We ran rSCAN on HfZrNb3N5 in Imm2 and found that its calculated band gap is 0.0 eV.